DFT results

[ωB97M-V//ωB97X-D3(BJ)] gas-phase dissociative electron attachment e⁻ + Mo(CO)4(PMe3) → Mo(CO)3(PMe3)⁻ + CO (remark: not checked against measurements): thermodynamic threshold energy at 0 K = 0.68 eV
[B2GP-PLYP-D3(BJ)//ωB97X-D3(BJ)] gas-phase dissociative ionization e⁻ + P(vinyl)2 → P(vinyl) + C2H3⁺ + 2 e⁻ (remark: not checked against measurements): thermodynamic threshold energy at 0 K = 11.75 eV
[B2GP-PLYP-D3(BJ)//ωB97X-D3(BJ)] the gas-phase dissociative electron attachment e⁻ + AlFI2 → AlFI + I⁻ (remark: not checked against measurements): thermodynamic threshold energy at 0 K = 0.47 eV
[B2GP-PLYP-D3(BJ)//ωB97X-D3(BJ)] electron-impact dissociative attachment of SbO2F gas forming SbO2 and F⁻ (remark: not checked against measurements): thermodynamic threshold energy at 0 K = 0.40 eV
[ωB97M-V//ωB97X-D3(BJ)] reaction IrI(CO)(g) + e⁻ → IrI⁻(g) + CO(g) (remark: not checked against measurements; a ground state's spin is unsure): thermodynamic threshold energy at 0 K = 0.38 eV
[PBE0-D3(BJ)//ωB97X-D3(BJ)] reaction Rh(CO)3(NO)(g) + e⁻ → Rh(CO)3⁻(g) + NO(g) (remark: not checked against measurements): thermodynamic threshold energy at 0 K = -0.87 eV
[B2GP-PLYP-D3(BJ)//ωB97X-D3(BJ)] Cl⁻ + In(NH2)⁺ ion-pair channel of gas-phase InCl(NH2) under electron impact (remark: not checked against measurements): thermodynamic threshold energy at 0 K = 6.53 eV
[ωB97M-V//ωB97X-D3(BJ)] gas-phase dissociative ionization e⁻ + SiHMeCl → SiMeCl⁺ + H + 2 e⁻ (remark: not checked against measurements): thermodynamic threshold energy at 0 K = 10.86 eV